* AgCu4Pt2(11-20) slab (space group R3m), t_film = 5.4 Å: r2SCAN+D3(BJ) surface energy per unit area 2.23 J m-2
* AuIrSr4(101) slab (space group P4/mmm), t_film = 16.9 Å: hybrid DFT (HSE06) (remark: doubtful: it includes the strain energy of another functional's geometry) surface energy per unit area 0.39 J m-2